First-principles data

- gaseous Rh(OAc)3: PBE0-D3(BJ) interatomic distance between the central rhodium atom and the oxygen atom of the ligand 2.041 Å, partial charge on the central Rh from IAO population analysis 1.17 e, q(Rh) of the central atom from Bader analysis 1.41 e
- Ni_6 cluster on the bare WC(0001) surface with W as the outermost layer, without surface reaction: r2SCAN+rVV10 (remark: this method missed its lab check; a larger cell may hold a lower, longer shape) energy of the heaped or upright form less the flat-lying form 1.50 eV
- bare (1̄11)-oriented monoclinic HfO₂ surface, one impact of a neutral 50 eV Ar atom, incident along the normal, on a line that passes 0.80 Å from O 1.2 Å below the top and 1.59 Å from Hf 1.2 Å below the top, slab at 0 K: r²SCAN (remark: not checked against measurements; one trajectory, not a mean) lasting energy change (of the relaxed slab holding the Ar and whatever left it, at rest, over the untouched slab and the free projectile) 5.31 eV
- pre-reactive complex for gas-phase ligand exchange between Co(CH₂CHCH₂)(CO)₃ and AlCl₃ to form CoCl(CO)₃ and Al(CH₂CHCH₂)Cl₂, spin multiplicity 1: ωB97X-D3(BJ) distance between the Co and C atoms whose bond is broken in the reaction 2.02 Å, Mayer bond index of the Co-C bond that the reaction cleaves 1.96, distance between the Al and Cl atoms whose bond is broken in the reaction 2.12 Å, Mayer bond index of the Al-Cl bond that the reaction cleaves 1.11, Co–Cl distance (bond formed in the reaction) 3.74 Å, Co–Cl Mayer BO (bond made in the reaction) 0.02
- α-cristobalite SiO₂(101) with OSiMe3 and OH coverages of 2.4 and 2.4 nm⁻², C atom (in C5H8O2; bonded to H and 2 C) of reacted acetylacetone (enol) (turned into C6H11O2 (with CH3 from the slab, on Si)), at a coverage of 0.61/nm²: r2SCAN on r2SCAN+rVV10 geometries (remark: one of several forms of this termination; other products may be lower) Bader charge on C in the ground state 0.03 e, Q_Bader of C (final state, incl. core-hole charge) -1.25 e, gain in QTAIM electron population of the adsorbate due to the core hole (exaggerates the charge transfer) 0.20
- gaseous NbBr3⁻, quartet, anion of: niobium tribromide: ωB97M-V//ωB97X-D3(BJ) (remark: the doublet is spin-contaminated, so the true gap may differ much) Eel(doublet) − Eel(quartet) 0.55 eV
- O2 adsorbed on bare TiN(100), coverage 0.86 per nm², intact: vdW-DF2 d_min(O_ads-Ti_surf) 1.94 Å
- 1 ML H(fcc)/Ru(0001), Si atom (in I3Si; bonded to 3 I, and to Ru of the surface) of reacted SiI4 (split into I3Si (on Ru) and I (on Ru)), at a coverage of 0.99/nm²: PBEsol ΔSCF on r2SCAN+rVV10 geometries (remark: its lab check passed, but had no case like this; other products may be lower) Si 2p3/2 BE (vs. EF, one-point calibration to experiment) 100.90 eV